[PBE+D3(BJ)] ordered In₀.₂₅Ga₀.₇₅Te [P3m1], +3% biaxial strain in the (0001) plane, other dimensions held: mean nearest-neighbour distance = 2.656 Å, minimum distance from Te to its nearest neighbors = 2.735 Å, longest Te bond length in the first coordination shell = 2.842 Å
[DFT (PBE)] ordered Zr₀.₅Ti₀.₅Si [Pmn2₁], -2.4% biaxial strain in the (001) plane, other dimensions held: mean nearest-neighbour distance = 2.502 Å, minimum distance from Zr to its nearest neighbors = 2.676 Å, longest Zr bond length in the first coordination shell = 2.910 Å
[PBE+D3(BJ)] SnSSe [R3m], on the lattice of WSSe: mean nearest-neighbour distance = 2.648 Å, average distance from the Sn site to its 6 nearest neighbors = 2.698 Å
[DFT (PBE)] ordered La₅Ge₁.₅Si₁.₅ [P6̄2m], on the lattice of Y10Ge3Si3: mean nearest-neighbour distance = 2.945 Å, d_avg (La site to first-shell neighbours) = 3.249 Å
[DFT (PBE)] Fe₂S₃ [R3̄c], +1.6% biaxial strain in the (0001) plane, other dimensions held: mean nearest-neighbour distance = 2.269 Å, minimum distance from Fe to its nearest neighbors = 2.269 Å, longest Fe bond length in the first coordination shell = 2.286 Å
[DFT (PBEsol)] AlN₃Nb₂ [C2/m], on the lattice of Nb2VN3: mean nearest-neighbour distance = 2.066 Å, average distance from the Al site to its 6 nearest neighbors = 2.033 Å
[DFT (PBEsol)] ordered Ga₀.₅Al₀.₅BN₂ [Cm], +2.4% biaxial strain in the (001) plane, other dimensions held: mean nearest-neighbour distance = 1.689 Å, minimum distance from N to its nearest neighbors = 1.522 Å, longest N bond length in the first coordination shell = 1.867 Å
[DFT (PBEsol)] Sn2CO2, sheet, +1.5% biaxial strain in its plane: mean nearest-neighbour distance = 2.036 Å, height difference Δz between the highest and lowest atoms = 4.444 Å, minimum distance from Sn to its nearest neighbors = 2.009 Å, longest Sn bond length in the first coordination shell = 2.147 Å